First-principles data

Task: estimate the PBEsol result for Zr replacing Ca in tetragonal CaFePN [P4/nmm] (1 in every 8 substituted).
Answer: substitution energy -0.14 eV

Task: estimate the r2SCAN result for tetragonal Li2BaAs2 [I4/mmm].
Answer: shear modulus (Hill average) 36.11 GPa, Young's modulus (Hill average) 83.80 GPa, Poisson's ratio (Hill average) 0.160, longitudinal speed of sound in a polycrystal 4.460 km/s, transverse speed of sound in a polycrystal 2.837 km/s and elastic Debye temperature 330.0 K

Task: estimate the r2SCAN result for S replacing As (site 2 of 3) in monoclinic In6NAs5 [Cm] (1 in every 15 substituted).
Answer: lattice constant a 7.225 Å, lattice constant b 12.58 Å, lattice constant c 7.201 Å, mean distance from the doped site to its 4 nearest neighbours 2.664 Å and change in volume per atom 0.064 %

Task: estimate the HSE06 result for orthorhombic LaTaN2O [Fmmm].
Answer: reflectance at 589 nm 26.93 %, refractive index at 589 nm 3.104, extinction coefficient at 589 nm 0.388, refractive index at 193 nm 2.243 and extinction coefficient at 193 nm 1.349

Task: estimate the PBEsol result for Ge replacing Sn in monoclinic Au7AgSn2Sb2 [C2/m] (1 in every 8 substituted).
Answer: lattice constant a 5.701 Å, lattice constant b 5.707 Å, lattice constant c 16.43 Å, mean distance from the doped site to its 5 nearest neighbours 2.574 Å and change in volume per atom -0.676 %

Q: What does PET-OMat-S (machine-learned potential) give for Cr replacing Fe in hexagonal MnFe3 [P63/mmc] (1 in every 18 substituted)?
A: The substitution energy is 0.29 eV.

Task: estimate the PBEsol result for a neutral B interstitial in Sr2Zn4GaSn3 [P-4m2] (30-atom cell).
Answer: density of states within about 0.4 eV of the Fermi level 0.272 states/eV per atom

Task: estimate the EAM (force field) result for tetragonal NiAu4Ag [P4/mmm].
Answer: lowest optical phonon at the zone centre (negative if imaginary) 44.39 cm⁻¹